DFT results

## rock-salt ScSb (Fm-3m)
r²SCAN+rVV10 results
mean phonon frequency ⟨ω⟩ for Sc atoms: 188 1/cm
mean phonon frequency ⟨ω⟩ for Sb atoms: 121 1/cm

## YCu3O2(SeO3)2Cl (Pmmn)
r²SCAN results
mean phonon frequency ⟨ω⟩ for Y atoms: 166 1/cm
mean phonon frequency ⟨ω⟩ for Cu atoms: 200 1/cm
mean phonon frequency ⟨ω⟩ for Se atoms: 262 1/cm
mean phonon frequency ⟨ω⟩ for Cl atoms: 89 1/cm
mean phonon frequency ⟨ω⟩ for O atoms: 451 1/cm

## CaVOSe2 (C2/m)
r²SCAN results
mean phonon frequency ⟨ω⟩ for Ca atoms: 182 1/cm
mean phonon frequency ⟨ω⟩ for V atoms: 200 1/cm
mean phonon frequency ⟨ω⟩ for O atoms: 399 1/cm
mean phonon frequency ⟨ω⟩ for Se atoms: 137 1/cm

## monoclinic MnCoBi2O6 (C2/c, #15)
r²SCAN+U results
mean phonon frequency ⟨ω⟩ for Bi atoms: 99 1/cm
mean phonon frequency ⟨ω⟩ for Co atoms: 206 1/cm
mean phonon frequency ⟨ω⟩ for Mn atoms: 333 1/cm
mean phonon frequency ⟨ω⟩ for O atoms: 392 1/cm

## KOH·4H2O (P21/c)
r²SCAN+rVV10 results
mean phonon frequency ⟨ω⟩ for K atoms: 118 1/cm
mean phonon frequency ⟨ω⟩ for O atoms: 350 1/cm
mean phonon frequency ⟨ω⟩ for H atoms: 1684 1/cm

## cubic RhSbSe (P2_13, #198)
r²SCAN results
mean phonon frequency ⟨ω⟩ for Rh atoms: 185 1/cm
mean phonon frequency ⟨ω⟩ for Sb atoms: 157 1/cm
mean phonon frequency ⟨ω⟩ for Se atoms: 181 1/cm

## monoclinic VS3 (P2_1/m, #11)
r²SCAN+rVV10 results
mean phonon frequency ⟨ω⟩ for V atoms: 261 1/cm
mean phonon frequency ⟨ω⟩ for S atoms: 267 1/cm

## tetragonal cuprous aluminum tetrachloride (P-42c, #112)
r²SCAN results
mean phonon frequency ⟨ω⟩ for Cu atoms: 89 1/cm
mean phonon frequency ⟨ω⟩ for Al atoms: 360 1/cm
mean phonon frequency ⟨ω⟩ for Cl atoms: 180 1/cm